Calculated properties

crystal  space group  case  method  remark  highest zone-center phonon [cm-1]
rhombohedral SnRh2Ba  R-3m, No. 166  -  PET-OMAD-S (machine-learned potential)  without LO-TO splitting  218
hexagonal AuYGe  P6_3mc, No. 186  -  DFT (PBEsol)  without LO-TO splitting  201
C11b AlCr2  -  -  PET-OMat-S (machine-learned potential)  without LO-TO splitting  368
C5P4  R3c  -  rVV10  without LO-TO splitting  1493
monoclinic Au5Ta  C2/m, No. 12  -  EAM (force field)  doubtful: it relaxed to a cell whose proportions differ from the given one's by over 8%; without LO-TO splitting  126
rhombohedral ordered Cd0.6Hg0.4Te  R3m, No. 160  -  DFT (r2SCAN)  without LO-TO splitting  153
cubic strontium hexafluorogermanate  Fm-3m, No. 225  -  SevenNet-0 (machine-learned potential)  without LO-TO splitting  623
tetragonal CuAgHf  P4/nmm, No. 129  -  hybrid DFT (HSE06)  without LO-TO splitting  186
rhombohedral GaScO3  R32, No. 155  -  r2SCAN+D3(BJ)-ATM  without LO-TO splitting  670
rhombohedral Pb3MgSe3Te  R3m, No. 160  -  MACE-MPA-0 (machine-learned potential)  without LO-TO splitting  242
NbPt2  Immm  +1% uniaxial strain along [010]  hybrid DFT (HSE06)  without LO-TO splitting  197
tetragonal CuH4WNS4  I-4, No. 82  -  r2SCAN+D3(BJ)  without LO-TO splitting  3395
CsNa2Bi  Pmmn  -  PET-OMAD-S (machine-learned potential)  without LO-TO splitting  176
B2 CoGa  Pm-3m  -1% uniaxial strain along [001]  DFT (LDA)  without LO-TO splitting  252
CaY2SnC  P4/mmm  -  DFT (PBEsol)  without LO-TO splitting  431
monoclinic SnZnLiNaSe4  Pc, No. 7  on the lattice of NaLiZnGeSe4  DFT (r2SCAN)  without LO-TO splitting  365
CaBi2ZrO6  R3  -  DFT (LDA)  without LO-TO splitting  649
cubic V2RbCsN4  F-43m, No. 216  +2% uniaxial strain along [110]  DFT (r2SCAN)  without LO-TO splitting  1049
trigonal YScN2  P-3m1, No. 164  -  DFT (r2SCAN)  without LO-TO splitting  617
trigonal SnHf2S4Se2  P3m1, No. 156  -  rVV10  without LO-TO splitting  317
rhombohedral V2TiC2  R-3m, No. 166  -  DFT (r2SCAN)  without LO-TO splitting  675
CrCu3  Fm-3m  -  hybrid DFT (HSE06)  not the ground state; without LO-TO splitting  233
AgCuCl6  R-3  -  SevenNet-l3i5 (machine-learned potential)  doubtful: it relaxed to a cell whose proportions differ from the given one's by over 8%; without LO-TO splitting  263
orthorhombic Sr3BaSbBr5  Imm2, No. 44  -0.8% biaxial strain in the (010) plane  DFT (r2SCAN)  without LO-TO splitting  153